{"compound": "Fe4 K14 O13", "space_group": "P21/c", "method": "r²SCAN+U", "elastic constant (C46) [GPa]": -1.6}
{"compound": "Na2SO4·8H2O", "space_group": "P-1", "method": "r²SCAN+rVV10", "formation energy [eV/atom]": -1.28}
{"compound": "Pd6 Sb1 Sn1 Te1", "space_group": "I4mm", "method": "r²SCAN", "shear modulus [GPa]": 37.9, "Young's modulus [GPa]": 102, "Poisson ratio": 0.35, "density [g/cm³]": 9.89, "hydrostatic bulk modulus [GPa]": 113, "universal anisotropy index": 0.23}
{"compound": "WTe2", "space_group": "R3m", "method": "r²SCAN+rVV10", "mean Bader charge (W) [e]": 0.73, "mean Bader charge (Te) [e]": -0.36}
{"compound": "C12H10Cl2CsN2O4", "space_group": "P-1", "method": "r²SCAN+rVV10", "formation energy [eV/atom]": -0.34}
{"compound": "Ga2 Hf1 Mg1 Pd2", "space_group": "P-3m1", "method": "r²SCAN", "electrons per atom (filled shells, Ga 4p)": 2.6, "band centre from the Fermi level (filled shells, Ga 4p) [eV]": -2.98}
{"compound": "Pd4 Pt4 V1", "space_group": "I4/mmm", "method": "r²SCAN", "plasma frequency [eV]": 4.72, "rms Fermi velocity [×10⁵ m/s]": 3.22, "resistivity times mean free path [×10⁻¹⁶ Ω m²]": 8.28, "lowest plasma frequency [eV]": 4.50, "highest plasma frequency [eV]": 4.82, "resistivity times mean free path along best axis [×10⁻¹⁶ Ω m²]": 8.05}
{"compound": "Pt1 Rh2 Ru1", "space_group": "P4/mmm", "method": "r²SCAN", "permittivity at 633 nm (ε1)": -33, "permittivity at 633 nm (ε2)": 33}
{"compound": "C32H28N2O6S2", "space_group": "P-1", "method": "HSE06", "computed least direct gap [eV]": 3.12, "computed band gap with spin-orbit coupling [eV]": 3.10}
{"compound": "C13H14N4OS", "space_group": "P21", "method": "r²SCAN+rVV10", "mean electron effective mass [m_e]": 5.00}
{"compound": "Ni9GaAs2", "space_group": "P4/mmm", "method": "r²SCAN", "states at the Fermi level [per eV per atom]": 0.46}
{"compound": "F1 Mn3 O5", "space_group": "P2/m", "method": "r²SCAN+U", "plasma frequency [eV]": 2.21, "rms Fermi velocity [×10⁵ m/s]": 3.33, "resistivity times mean free path [×10⁻¹⁶ Ω m²]": 35.3, "lowest plasma frequency [eV]": 1.64, "highest plasma frequency [eV]": 2.69, "resistivity times mean free path along best axis [×10⁻¹⁶ Ω m²]": 22.3}
{"compound": "Cu4HgF12", "space_group": "Immm", "method": "r²SCAN", "states at the Fermi level per eV per atom of its element (Cu 3d)": 0.26, "states at the Fermi level per eV per atom of its element (Hg 5d)": 0.003, "states at the Fermi level per eV per atom of its element (F 2p)": 0.040}
{"compound": "K3 N3 Os1", "space_group": "Cmcm", "method": "r²SCAN", "volume [Å³/atom]": 21.7}
{"compound": "Eu5Pd2", "space_group": "C2/c", "method": "r²SCAN", "elastic constant (C11) [GPa]": 44.2, "elastic constant (C12) [GPa]": 18.9, "elastic constant (C13) [GPa]": 22.9, "elastic constant (C22) [GPa]": 40.4, "elastic constant (C23) [GPa]": 23.7, "elastic constant (C33) [GPa]": 51.8}
{"compound": "C13H9BrO", "space_group": "P-1", "method": "r²SCAN+rVV10", "field gradient Vzz (O) [×10²¹ V/m²]": -18.1, "field gradient's asymmetry (O)": 0.24, "quadrupole coupling size (O) [MHz]": 11.2, "highest NQR line (O) [MHz]": 3.32, "field gradient Vzz (Br) [×10²¹ V/m²]": 72.5, "field gradient's asymmetry (Br)": 0.14}
{"compound": "Mg4PdCu2", "space_group": "R-3m", "method": "r²SCAN", "mean Bader basin volume (Mg) [Å³]": 7.0, "mean Bader basin volume (Pd) [Å³]": 28.8, "mean Bader basin volume (Cu) [Å³]": 31.9}
{"compound": "Hf1 Pb1 Rb2 S4", "space_group": "C2/c", "method": "r²SCAN+rVV10", "electrons per atom (filled shells, Rb 4p)": 6.0, "band centre from the valence band top (filled shells, Rb 4p) [eV]": -10.84, "electrons per atom (filled shells, Pb 6s)": 1.9, "band centre from the valence band top (filled shells, Pb 6s) [eV]": -6.59, "electrons per atom (filled shells, Pb 6p)": 1.5, "electrons per atom (filled shells, Hf 5d)": 2.5}
{"compound": "Ag1 Ca1 La1 S3", "space_group": "Pnma", "method": "r²SCAN", "distance to the next valence band [eV]": 0.13}
{"compound": "As1 H1 Mn2 O5", "space_group": "Pnnm", "method": "r²SCAN+U", "distance to the next valence band of its spin [eV]": 0.00}
{"compound": "I1 N1 Sr2", "space_group": "R-3m", "method": "r²SCAN + SOC", "valence spin splitting [meV]": 0.00, "valence spin splitting coefficient α [eV Å]": 0.00, "conduction spin splitting [meV]": 0.00, "conduction spin splitting coefficient α [eV Å]": 0.00}
{"compound": "Ca1 La2 Sb4 Y1", "space_group": "P2/m", "method": "r²SCAN+rVV10", "mean interband ε2 from 800 to 2500 nm": 14}
{"compound": "Au3 Cs1 Te2", "space_group": "P-3m1", "method": "r²SCAN+rVV10", "electron mass (in the ab plane) [m_e]": 0.32, "electron mass (along c) [m_e]": 0.22}
{"compound": "Ba1 La3 O12 Ti4", "space_group": "P1", "method": "r²SCAN+U shifted to the HSE06 gap", "refractive index at long wavelengths": 2.43, "electronic permittivity": 5.92, "refractive index at 589 nm": 1.64, "birefringence at long wavelengths": 0.131, "birefringence at 589 nm": 0.931, "onset of direct absorption at 1 per μm [eV]": 1.68}